DFT results

O/Pb(111) (ε = +3%) was studied in the mean of r2SCAN and BEEF-vdW (remark: the structure didn't stay intact), where its oxygen adsorption energy (θ = 1/4 ML) equals -1.45 eV, its E$_{ads}$(O) from 1/4 to 1/2 ML equals -1.27 eV, its E$_{ads}$(O) from 1/2 to 1 ML equals -1.63 eV, its work function change at 1/4 ML equals -0.18 eV and its surface–subsurface layer swap energy with adsorbed O equals 0.00 eV atom⁻¹.

Within PET-MAD (a learned potential), a Σ9(221) grain boundary in Ir with H in hole 1 and H in hole 2 is found to have a segregation energy per point defect of -0.742 eV and an excess volume ΔV/A of 0.425 Å.